Calculated properties

When triclinic La6PtS2Se3 (space group #2) is calculated with PBEsol, the density of states within about 0.4 eV of the Fermi level is 0.600 states/eV per atom. When tetragonal CuIr4La2Si3 (space group #115) is calculated with HSEsol, the density of states within about 0.4 eV of the Fermi level is 0.408 states/eV per atom. When a neutral Se vacancy (site 2 of 4) in Zr2TiS2Se4 (space group P3m1) (36-atom cell) is calculated with rVV10, the density of states within about 0.4 eV of the Fermi level is 0.461 states/eV per atom. When the point defect Fe_Co (6-fold site) in hexagonal Co2In4Sc3 (space group #174) (1 in 6) is calculated with SOGGA11, the density of states within about 0.4 eV of the Fermi level is 0.671 states/eV per atom, the spin polarisation near the Fermi level is -16.83 %, the net spin moment of the cell is 2.174 μB and the largest spin moment on one atom is 1.954 μB. We ran HISS on the point defect N_C (next to 5 Ti and 1 V) in tetragonal C3Ti2V (space group #139) (16.7% N) and found that its density of states within about 0.4 eV of the Fermi level is 0.296 states/eV per atom. We ran PBEsol on the point defect v_Sr⁰ in triclinic Bi2Pd2Sr (space group #2) (30-atom cell) and found that its density of states within about 0.4 eV of the Fermi level is 0.496 states/eV per atom. When hexagonal Al2CaPd4Y (space group #187) is calculated with r2SCAN, the density of states within about 0.4 eV of the Fermi level is 0.475 states/eV per atom. We ran rev-vdW-DF2 on Cu3Si2 (space group R-3m) and found that its density of states within about 0.4 eV of the Fermi level is 0.285 states/eV per atom. When hexagonal CePdSb (space group #194) is calculated with HSE06, the density of states within about 0.4 eV of the Fermi level is 0.284 states/eV per atom, the spin polarisation near the Fermi level is 24.50 % and the largest spin moment on one atom is 1.002 μB. Experiment gives CePdSb (phase not stated) an ordered moment of 0.9 μB (for Ce, low temperature). When orthorhombic Al23Cu4GaTi4 (space group #69) is calculated with PBEsol, the density of states within about 0.4 eV of the Fermi level is 0.368 states/eV per atom. When trigonal Au2NiSb6 (space group #162) is calculated with MS-B86bl, the density of states within about 0.4 eV of the Fermi level is 0.432 states/eV per atom. We ran vdW-DF3-opt1 on orthorhombic Ag5Au2Pd (space group #55) and found that its density of states within about 0.4 eV of the Fermi level is 0.300 states/eV per atom. When trigonal CuMg3PtY3Zn (space group #143) is calculated with WC, the density of states within about 0.4 eV of the Fermi level is 0.786 states/eV per atom. We ran HSE12 on the point defect B_i⁰ in tetragonal AlPt6Sc (space group #123) (32-atom cell) and found that its density of states within about 0.4 eV of the Fermi level is 0.351 states/eV per atom. We ran r2SCAN on the point defect Zn_Mn in trigonal CGaMnV (space group #164) (1 in 8) and found that its density of states within about 0.4 eV of the Fermi level is 0.476 states/eV per atom, its spin polarisation near the Fermi level is -0.26 %, its net spin moment of the cell is 16.84 μB and its largest spin moment on one atom is 2.596 μB. We ran PBEsol on the point defect Ta_Hf⁰ (site 3 of 3) in trigonal Hf3N6TaZr2 (space group #156) (48-atom cell) and found that its density of states within about 0.4 eV of the Fermi level is 0.283 states/eV per atom.